Simulation summary

Within HSE06 at r²SCAN's lattice, the silicon self-interstitial in Si (charge 0, Cs but nearly C2v symmetry, atom: the defect's Si, with 6 Si as neighbours) (remark: the structure may be metastable in r2SCAN) is found to have an Einstein wavenumber ν̃_E in the stiffest direction with the remaining atoms held fixed (supercell of 64 sites, one k-point) of 384 cm⁻¹.
Carbon-site oxygen in 4H-SiC (4H polytype, charge +2, C3v symmetry, atom: the defect's O, with 4 Si as neighbours) was studied in r2SCAN meta-GGA, where its highest local vibrational mode (LVM) frequency with only this atom allowed to move equals 383 cm⁻¹, its middle principal Einstein frequency of the atom with the rest of the lattice held fixed equals 380 cm⁻¹ and its single-atom vibrational frequency in the softest direction with all other atoms frozen equals 377 cm⁻¹.